Calculated properties

| compound | symmetry | case | method | remark | result |
|---|---|---|---|---|---|
| orthorhombic Ru2Si | Pnma | free-standing 0.4 nm thick (010) film, 2-atomic-layer film with current flowing along [100] at 300 K | RPBE on rescaled r2SCAN geometries | not checked against measurements; very sensitive to the Fermi level | ballistic conductance per width 2.42 G₀/nm; ballistic conductance per cross-sectional area 0.463 ×10¹⁵ S/m²; ratio to the bulk's ballistic conductance per area 0.925; ratio to the bulk's conductivity (at the same constant relaxation time) 1.00 |
| tetragonal tantalum monophosphide | I41md | free-standing 0.57 nm thick (001) film, non-symmetric slab, 4 layers of atoms, tantalum-terminated upper face decorated with ordered hydrogen adatoms (9 nm⁻²), at 300 K, current parallel to the more resistive <100> axis in the film plane | r2SCAN | not checked against measurements; the relaxation wasn't fully converged; magnetic here, unlike the bulk, perhaps spuriously; functionals differ widely on its moments | ballistic conductance per width 2.43 G₀/nm; ballistic conductance per cross-sectional area 0.330 ×10¹⁵ S/m²; ratio to the bulk's ballistic conductance per area 6.47; ratio to the bulk's conductivity (at the same constant relaxation time) 4.28; share of the ballistic conductance in the majority spin channel 42 %; ratio to the clean film's ballistic conductance (along the same crystal direction) 0.844 |
| orthorhombic nickel monosilicide | Pnma | free-standing 1.11 nm thick (001) film, 16-atomic-layer slab, both surfaces Si-terminated, unrelaxed spacing of 0.59 Å to the subsurface Ni layer, ordered N adlayer (5.9 atoms/nm²) on the top surface, T = 300 K, transport along [100] | RPBE on rescaled r2SCAN geometries | not checked against measurements | ballistic conductance per width 6.22 G₀/nm; ballistic conductance per cross-sectional area 0.426 ×10¹⁵ S/m²; ratio to the bulk's ballistic conductance per area 0.668; ratio to the bulk's conductivity (at the same constant relaxation time) 0.385; ratio to the clean film's ballistic conductance (along the same crystal direction) 1.02 |
| orthorhombic Cu3Al | Pmmn | free-standing 0.89 nm thick (001) film, 8 atomic planes, both surfaces mixed Al-Cu, terminating cut 0.77 Å above the next Cu plane, b longer than a, at 300 K, conduction along [100] | RPBE on rescaled r2SCAN geometries | not checked against measurements | ballistic conductance per width 9.06 G₀/nm; ballistic conductance per cross-sectional area 0.767 ×10¹⁵ S/m²; ratio to the bulk's ballistic conductance per area 0.757; ratio to the bulk's conductivity (at the same constant relaxation time) 0.710 |
| hexagonal titanium | P63/mmc | free-standing 2.9 nm thick (10-11) film, 26 atomic planes, top and bottom Ti-terminated and truncated 0.37 Å above the next plane, [11-2-3] transport at 300 K | r2SCAN | not checked against measurements; magnetic here, unlike the bulk, perhaps spuriously; functionals differ widely on its moments | ballistic conductance per width (Fermi level shifted by -0.2 eV) 15.6 G₀/nm; ballistic conductance per width (Fermi level shifted by -0.1 eV) 15.3 G₀/nm; ballistic conductance per width (Fermi level shifted by +0.1 eV) 18.7 G₀/nm; ballistic conductance per width (Fermi level shifted by +0.2 eV) 20.8 G₀/nm |
| tetragonal copper dialuminide | I4/mcm | free-standing 0.75 nm thick (101) film, 12-atomic-layer slab, both surfaces Al-terminated, unrelaxed spacing of 0.34 Å to the subsurface Cu layer, ordered O adlayer (4.3 atoms/nm²) on the top surface, T = 300 K, transport along [010] | PBEsol on rescaled r2SCAN geometries | not checked against measurements | ballistic conductance per width (Fermi level shifted by -0.2 eV) 4.85 G₀/nm; ballistic conductance per width (Fermi level shifted by -0.1 eV) 4.39 G₀/nm; ballistic conductance per width (Fermi level shifted by +0.1 eV) 4.57 G₀/nm; ballistic conductance per width (Fermi level shifted by +0.2 eV) 5.24 G₀/nm |
| cubic cobalt monosilicide | P213 | free-standing 1.1 nm thick (100) film, 20 atomic layers, Co/Si termination on both surfaces, each cut 0.87 Å above the next Co/Si layer, ordered N adlayer on the top surface at 5.2 atoms/nm², T = 300 K, transport along the lower-conductance in-plane <100> direction | PBEsol on rescaled r2SCAN geometries | not checked against measurements; functionals differ widely on its moments | ballistic conductance per width 3.42 G₀/nm; ballistic conductance per cross-sectional area 0.242 ×10¹⁵ S/m²; ratio to the bulk's ballistic conductance per area 3.20; ratio to the bulk's conductivity (at the same constant relaxation time) 2.37; share of the ballistic conductance in the majority spin channel 56 %; ratio to the clean film's ballistic conductance (along the same crystal direction) 0.717 |
| orthorhombic zirconium disilicide | Cmcm | free-standing 0.73 nm thick (001) film, 4-atomic-layer film with current flowing along [100] at 300 K | PBEsol on rescaled r2SCAN geometries | not checked against measurements | ballistic conductance per width (Fermi level shifted by -0.2 eV) 4.87 G₀/nm; ballistic conductance per width (Fermi level shifted by -0.1 eV) 4.49 G₀/nm; ballistic conductance per width (Fermi level shifted by +0.1 eV) 3.77 G₀/nm; ballistic conductance per width (Fermi level shifted by +0.2 eV) 3.81 G₀/nm |
| hexagonal cobalt metal | P63/mmc | free-standing 0.79 nm thick (0001) film, 4 atomic layers thick, top surface covered by an ordered fluorine overlayer at 9.6 atoms nm⁻², T = 300 K, current ∥ [11-20] | RPBE on rescaled PBEsol geometries | not checked against measurements; a lower magnetic state may have been missed | ballistic conductance per width 9.03 G₀/nm; ballistic conductance per cross-sectional area 0.862 ×10¹⁵ S/m²; ratio to the bulk's ballistic conductance per area 0.809; ratio to the bulk's conductivity (at the same constant relaxation time) 0.753; share of the ballistic conductance in the majority spin channel 46 %; ratio to the clean film's ballistic conductance (along the same crystal direction) 0.772 |
| AuAl2 | Fm-3m | free-standing 0.64 nm thick (110) film, 3 atomic layers, 300 K, current along [1-10] | RPBE on rescaled r2SCAN geometries | not checked against measurements | ballistic conductance per width 5.99 G₀/nm; ballistic conductance per cross-sectional area 0.718 ×10¹⁵ S/m²; ratio to the bulk's ballistic conductance per area 1.03; ratio to the bulk's conductivity (at the same constant relaxation time) 0.814 |
| cubic platinum dialuminide | Fm-3m | free-standing 0.49 nm thick (100) film, 3 atomic layers thick, Al-terminated top and bottom, current in the [011] direction at 300 K | PBEsol + non-self-consistent spin-orbit coupling on rescaled r2SCAN geometries | not checked against measurements | ballistic conductance per width (Fermi level shifted by -0.2 eV) 4.42 G₀/nm; ballistic conductance per width (Fermi level shifted by -0.1 eV) 4.51 G₀/nm; ballistic conductance per width (Fermi level shifted by +0.1 eV) 4.38 G₀/nm; ballistic conductance per width (Fermi level shifted by +0.2 eV) 4.22 G₀/nm |
| hexagonal molybdenum monophosphide | P-6m2 | free-standing 0.65 nm thick (11-20) film, 4 atomic layers thick, top surface covered by an ordered chlorine overlayer at 5.6 atoms nm⁻², T = 300 K, current ∥ [1-100] | PBEsol on rescaled r2SCAN geometries | not checked against measurements; functionals differ widely on its moments; the adsorbed atoms are so close that they probably repel and overlap | ballistic conductance per width (Fermi level shifted by -0.2 eV) 2.09 G₀/nm; ballistic conductance per width (Fermi level shifted by -0.1 eV) 2.82 G₀/nm; ballistic conductance per width (Fermi level shifted by +0.1 eV) 2.90 G₀/nm; ballistic conductance per width (Fermi level shifted by +0.2 eV) 4.29 G₀/nm |
| Ni2Al3 | P-3m1 | free-standing 0.8 nm thick (11-20) film, 4 atomic layers, 300 K, current along [1-100] | RPBE on rescaled r2SCAN geometries | not checked against measurements | ballistic conductance per width 6.95 G₀/nm; ballistic conductance per cross-sectional area 0.662 ×10¹⁵ S/m²; ratio to the bulk's ballistic conductance per area 1.13; ratio to the bulk's conductivity (at the same constant relaxation time) 0.767 |
| Ru | P63/mmc | free-standing 1.17 nm thick (10-10) film, 10 atomic layers, both faces Ru-terminated and cut 0.78 Å above the next layer, with 8.7 F atoms/nm² adsorbed in an ordered layer on the top face, 300 K, current along [1-210] | RPBE on rescaled r2SCAN geometries | not checked against measurements; functionals differ widely on its moments | ballistic conductance per width 18.6 G₀/nm; ballistic conductance per cross-sectional area 1.21 ×10¹⁵ S/m²; ratio to the bulk's ballistic conductance per area 0.847; ratio to the bulk's conductivity (at the same constant relaxation time) 0.574; share of the ballistic conductance in the majority spin channel 51 %; ratio to the clean film's ballistic conductance (along the same crystal direction) 0.908 |
| Ta2N | P-3m1 | free-standing 1.24 nm thick (10-10) film, 14 atomic layers, both faces Ta-terminated and cut 0.89 Å above the next Ta layer, 300 K, current along [0001] | PBEsol on rescaled r2SCAN geometries | not checked against measurements; functionals differ widely on its moments | ballistic conductance per width 11.9 G₀/nm; ballistic conductance per cross-sectional area 0.743 ×10¹⁵ S/m²; ratio to the bulk's ballistic conductance per area 0.815; ratio to the bulk's conductivity (at the same constant relaxation time) 0.366 |
| hexagonal tantalum disilicide | P6222 | free-standing 1.61 nm thick (10-10) film, 23-layer slab, Si-terminated on both sides, outermost Si–Si interlayer spacing 0.66 Å before relaxation, transport along [0001] at 300 K | PBEsol + non-self-consistent spin-orbit coupling on rescaled r2SCAN geometries | not checked against measurements | ballistic conductance per width (Fermi level shifted by -0.2 eV) 3.69 G₀/nm; ballistic conductance per width (Fermi level shifted by -0.1 eV) 4.52 G₀/nm; ballistic conductance per width (Fermi level shifted by +0.1 eV) 5.07 G₀/nm; ballistic conductance per width (Fermi level shifted by +0.2 eV) 4.42 G₀/nm |
| tetragonal tantalum monoarsenide | I41md | free-standing 0.59 nm thick (001) film, non-symmetric slab, 4 layers of atoms, tantalum-terminated upper face decorated with ordered oxygen adatoms (8.4 nm⁻²), at 300 K, current parallel to the more resistive <100> axis in the film plane | r2SCAN | not checked against measurements | ballistic conductance per width (Fermi level shifted by -0.2 eV) 2.59 G₀/nm; ballistic conductance per width (Fermi level shifted by -0.1 eV) 2.43 G₀/nm; ballistic conductance per width (Fermi level shifted by +0.1 eV) 2.84 G₀/nm; ballistic conductance per width (Fermi level shifted by +0.2 eV) 2.99 G₀/nm |
| RhAl | Pm-3m | free-standing 5.05 nm thick (110) film, 24 atomic layers, 300 K, current along [1-10] | RPBE on rescaled r2SCAN geometries | not checked against measurements | ballistic conductance per width (Fermi level shifted by -0.2 eV) 22.4 G₀/nm; ballistic conductance per width (Fermi level shifted by -0.1 eV) 23.0 G₀/nm; ballistic conductance per width (Fermi level shifted by +0.1 eV) 27.8 G₀/nm; ballistic conductance per width (Fermi level shifted by +0.2 eV) 33.0 G₀/nm |
| cubic gold | Fm-3m | free-standing 1.19 nm thick (111) film, 5 atomic layers thick, top surface covered by an ordered fluorine overlayer at 6.8 atoms nm⁻², T = 300 K, current ∥ [1-21] | RPBE on rescaled r2SCAN geometries | not checked against measurements | ballistic conductance per width (Fermi level shifted by -0.2 eV) 10.5 G₀/nm; ballistic conductance per width (Fermi level shifted by -0.1 eV) 10.8 G₀/nm; ballistic conductance per width (Fermi level shifted by +0.1 eV) 11.4 G₀/nm; ballistic conductance per width (Fermi level shifted by +0.2 eV) 11.2 G₀/nm |
| tetragonal niobium monoarsenide | I41md | free-standing 4.12 nm thick (001) film, asymmetric slab of 28 atomic layers, Nb-terminated top surface, 300 K, transport along the higher-conductivity in-plane <100> direction | r2SCAN | not checked against measurements; magnetic here, unlike the bulk, perhaps spuriously; very sensitive to the Fermi level | ballistic conductance per width (Fermi level shifted by -0.2 eV) 12.9 G₀/nm; ballistic conductance per width (Fermi level shifted by -0.1 eV) 10.1 G₀/nm; ballistic conductance per width (Fermi level shifted by +0.1 eV) 6.82 G₀/nm; ballistic conductance per width (Fermi level shifted by +0.2 eV) 7.93 G₀/nm |
| cubic hafnium(III) nitride | Fm-3m | free-standing 1.8 nm thick (100) film, 8-atomic-layer film with current flowing along [001] at 300 K | PBEsol + non-self-consistent spin-orbit coupling on rescaled r2SCAN geometries | not checked against measurements | ballistic conductance per width (Fermi level shifted by -0.2 eV) 20.7 G₀/nm; ballistic conductance per width (Fermi level shifted by -0.1 eV) 20.6 G₀/nm; ballistic conductance per width (Fermi level shifted by +0.1 eV) 20.8 G₀/nm; ballistic conductance per width (Fermi level shifted by +0.2 eV) 21.2 G₀/nm |
| hexagonal osmium | P63/mmc | free-standing 0.65 nm thick (0001) film, 3 atomic layers thick, top surface covered by an ordered fluorine overlayer at 7.7 atoms nm⁻², T = 300 K, current ∥ [1-100] | PBEsol + non-self-consistent spin-orbit coupling on rescaled r2SCAN geometries | not checked against measurements | ballistic conductance per width (Fermi level shifted by -0.2 eV) 9.49 G₀/nm; ballistic conductance per width (Fermi level shifted by -0.1 eV) 9.17 G₀/nm; ballistic conductance per width (Fermi level shifted by +0.1 eV) 9.44 G₀/nm; ballistic conductance per width (Fermi level shifted by +0.2 eV) 9.81 G₀/nm |
| tetragonal diplatinum silicide | I4/mmm | free-standing 0.81 nm thick (112) film, 4-atomic-layer film with current flowing along [1-10] at 300 K | r2SCAN | not checked against measurements | ballistic conductance per width 5.82 G₀/nm; ballistic conductance per cross-sectional area 0.553 ×10¹⁵ S/m²; ratio to the bulk's ballistic conductance per area 1.03; ratio to the bulk's conductivity (at the same constant relaxation time) 0.703 |
| tetragonal zirconium trialuminide | I4/mmm | free-standing 2 nm thick (101) film, D0_23 structure, 41-layer slab, both surfaces Al-terminated, cut plane 0.49 Å above the next Al layer, T = 300 K, current along [010] | RPBE on rescaled r2SCAN geometries | not checked against measurements | ballistic conductance per width (Fermi level shifted by -0.2 eV) 9.17 G₀/nm; ballistic conductance per width (Fermi level shifted by -0.1 eV) 10.1 G₀/nm; ballistic conductance per width (Fermi level shifted by +0.1 eV) 8.65 G₀/nm; ballistic conductance per width (Fermi level shifted by +0.2 eV) 8.08 G₀/nm |